First-principles data

According to rev-vdW-DF2, the band of the C-C stretch of CH3 bonded to C (mixed with the N-C stretch of CH3 bonded to N; the higher in wavenumber of 2 such; 2 modes per cell) at the reacting site after the step N-H* + Hf(NEtMe)4 → N-Hf(NEtMe)3* + HNEtMe on α-cristobalite SiO₂(101) surface with 4.9 NH₂/nm² (slab model with a cell area of 1.6 nm²) (remark: one of several forms of this termination; the product may have lower forms) has an average length of the stretching bonds of 1.527 Å.
According to DFT-PBEsol, the band of the Mo-N stretch of NH2 bonded to Mo and N (mixed with the skeletal bend at NH bonded to two Mo and N; antisymmetric Mo-N stretch of NH bonded to two Mo and N; one mode per cell) at the reacting site after the step N2H4 → NHNH2* + H* (N2H4 dissociates at a bond to H) on bare Mo(110) surface (slab model with a cell area of 1.1 nm²) (remark: the product may have lower forms) has an average length of the stretching bonds of 2.252 Å.
At the r²SCAN+rVV10 level, the band of the antisymmetric C-H stretch of CH2 bonded to two C (one mode per cell) at the reacting site after the step N-H* + Ru(EtCp)(dmpd) → N-Ru(EtCp)* + Hdmpd (dmpd = 2,4-dimethylpentadienyl) on β-phase Si₃N₄ (0001) surface with areal densities of 6.0 NH₂/nm² and 6.0 NH/nm² (slab model with a cell area of 1.5 nm²) (remark: the product may have lower forms) shows an average length of the stretching bonds of 1.097 Å and an axial component of the bond's Cartesian interatomic force constant of 28.5 eV/Å².
At the rev-vdW-DF2 level, the band of the Si-H stretch of SiH3 bonded to Si (the lower in wavenumber of 2 such; 2 modes per cell) at the reacting site after the step SiH3CH3(g) → SiH3* + CH3* (at two bonded surface atoms (bare Si and bare Si)) on otherwise H-covered Si(110) (1.3 nm² cell) (remark: the product may have lower forms) shows an average length of the stretching bonds of 1.499 Å.
According to rev-vdW-DF2, the band of the Al-Cl stretch of Cl bonded to Al (one mode per cell) at the reacting site before the step O-H* + O-AlCl2* → (O)2AlCl* + HCl (earlier: AlCl3 monomer binds at O-H and loses Cl as HCl) on amorphous InGaZnO₄ with 6.9 OH/nm² (slab model with a cell area of 1.2 nm²) (remark: one small patch, and a learned potential made the glass; other bonds also changed, which the equation doesn't show) has an average length of the stretching bonds of 2.110 Å.
According to rev-vdW-DF2, the band of the symmetric Mo-F stretch of F bonded to Mo (mixed with the Al-O stretch of O bonded to three Al and Mo; one mode per cell) at the reacting site after the step MoF6 → MoF5* + F* on α-Al₂O₃(0001) surface without adsorbates (slab model with a cell area of 1.4 nm²) (remark: the product may have lower forms) has an average length of the stretching bonds of 1.858 Å.
According to r²SCAN+rVV10, the band of the C-H stretch of CH3 bonded to C (the lower in wavenumber of 2 such; one mode per cell) at the reacting site after the step AlMe2(OiPr) → AlMe(OiPr)* + Me* on bare Ru(0001) (1.0 nm² cell) (remark: the product may have lower forms) has an average length of the stretching bonds of 1.103 Å and an axial component of the bond's Cartesian interatomic force constant of 26.5 eV/Å².
According to r²SCAN+rVV10, the band of the symmetric N-C stretch of CH3 bonded to N (mixed with the rock of CH3 bonded to N; 3 modes per cell) at the reacting site after the step Si-H* + Hf(NMe2)4 → Si-Hf(NMe2)3* + HNMe2 on 4H-SiC(0001):H (1 H per top Si) (slab model with a cell area of 1.0 nm²) (remark: the product may have lower forms) has an average length of the stretching bonds of 1.453 Å, an axial component of the bond's Cartesian interatomic force constant of 19.6 eV/Å² and a fraction of the band's vibrational character from the assigned motion of 73 %.
According to rev-vdW-DF2, the band of the symmetric C-H stretch of CH3 bonded to Si (2 modes per cell) at the reacting site after the step SiMe3* → SiMe2* + Me* (earlier: SiMe3(NMe2) dissociates at its bond to NMe2) on bare Ir(111) surface (slab model with a cell area of 1.0 nm²) (remark: the product may have lower forms) has an average length of the stretching bonds of 1.105 Å.
At the rev-vdW-DF2 level, the band of the Hf-F stretch of F bonded to two Hf (3 modes per cell) on amorphous HfO₂ with 6.7 F atoms/nm² (slab model with a cell area of 1.2 nm²) (remark: one small patch, and a learned potential made the glass) shows an average length of the stretching bonds of 2.094 Å.
At the r²SCAN+rVV10 level, the band of the N-C stretch of CH3 bonded to N (mixed with the N-C stretch of CH2 bonded to C and N; C-C stretch of CH3 bonded to C; the highest in wavenumber of 3 such; one mode per cell) at the reacting site after the step N-H* + Hf(NEtMe)4 → N-Hf(NEtMe)3* + HNEtMe on saturated AlN(10-10) with one Al–NH₂ bond per topmost Al and one N–H bond per topmost N (slab model with a cell area of 0.9 nm²) (remark: the product may have lower forms) shows an average length of the stretching bonds of 1.452 Å.
At the rev-vdW-DF2 level, the band of the symmetric C-H stretch of CH3 bonded to Si (3 modes per cell) at the reacting site after the step SiMe3(NMe2) → SiMe3* + NMe2* on bare Al(111) surface (slab model with a cell area of 1.1 nm²) (remark: the product may have lower forms) shows an average length of the stretching bonds of 1.105 Å.